Simulation summary

[r2SCAN+rVV10 with HSE06 band edges] orthorhombic GeSe (100)/orthorhombic MgB4 (100) stack: valence-band edge of GeSe above that of MgB4 = -1.35 eV, conduction-band edge of GeSe above that of MgB4 = -0.69 eV
[dielectric-dependent PBE0] Si0.6Al0.4O1.54N0.17/GaN insulator-semiconductor interface (remark: a learned potential made the glass): calculated band gap of the dielectric = 7.857 eV